Simulation summary

compound & symmetry & theory & result & measured \\
\hline
Hf$_{3}$O$_{3}$N$_{2}$ & Cmcm & r2SCAN & mass per unit volume 9.10 g/cm3; formation energy ΔE$_{cp}$ relative to the most competing phases 25 meV/atom; cohesive energy 7.61 eV/atom & - \\
RuOsBe2Ge2 & P4mm & r2SCAN & mass per unit volume 10.45 g/cm3; formation energy ΔE$_{cp}$ relative to the most competing phases 44 meV/atom; cohesive energy 5.22 eV/atom & - \\
L12 Cu3Au & Pm-3m & r2SCAN & mass per unit volume 12.36 g/cm3; formation energy ΔE$_{cp}$ relative to the most competing phases -10 meV/atom; cohesive energy 3.82 eV/atom; DOS at E$_{F}$ 0.26 per eV per atom & - \\
LiCdIn$_{2}$ & P4/mmm & r2SCAN & mass per unit volume 6.66 g/cm3; formation energy ΔE$_{cp}$ relative to the most competing phases 14 meV/atom; cohesive energy 2.05 eV/atom; DOS at E$_{F}$ 0.33 per eV per atom & - \\
ordered Na$_{0.2}$Li$_{0.8}$F & R-3m & r2SCAN & mass per unit volume 2.77 g/cm3; formation energy ΔE$_{cp}$ relative to the most competing phases 26 meV/atom; cohesive energy 4.27 eV/atom & - \\
TlAu$_{3}$Ga$_{2}$O$_{6}$ & P6$_{3}$/mcm & r2SCAN & mass per unit volume 10.73 g/cm3; formation energy ΔE$_{cp}$ relative to the most competing phases 58 meV/atom; cohesive energy 3.95 eV/atom & - \\
pyrite-type CdS2 & Pa-3 & r2SCAN+rVV10 & mass per unit volume 4.66 g/cm3; formation energy ΔE$_{cp}$ relative to the most competing phases 20 meV/atom; cohesive energy 3.00 eV/atom & - \\
barium orthotitanate & P2$_{1}$/c & r2SCAN & mass per unit volume 5.16 g/cm3; formation energy ΔE$_{cp}$ relative to the most competing phases -21 meV/atom; cohesive energy 6.16 eV/atom & density = 5.3 g/cm³ (pycnometric) \\
Rb$_{3}$Bi$_{4}$O$_{12}$ & Im-3m & r2SCAN & mass per unit volume 7.08 g/cm3; formation energy ΔE$_{cp}$ relative to the most competing phases 217 meV/atom; cohesive energy 3.35 eV/atom; DOS at E$_{F}$ 0.41 per eV per atom & - \\
Ti$_{3}$W$_{4}$C$_{7}$ & R-3m & r2SCAN & mass per unit volume 11.22 g/cm3; formation energy ΔE$_{cp}$ relative to the most competing phases -4 meV/atom; cohesive energy 7.64 eV/atom; DOS at E$_{F}$ 0.09 per eV per atom & - \\
2H-molybdenum diselenide & - & r2SCAN+rVV10 & mass per unit volume 6.81 g/cm3; formation energy ΔE$_{cp}$ relative to the most competing phases -236 meV/atom; cohesive energy 4.56 eV/atom & density = 6.9 g/cm³ (2H), cohesive energy = 4.55 eV per atom (heats of formation) \\
ZnSi$_{2}$PN$_{5}$ & Cm & r2SCAN & mass per unit volume 3.83 g/cm3; formation energy ΔE$_{cp}$ relative to the most competing phases 137 meV/atom; cohesive energy 5.04 eV/atom & - \\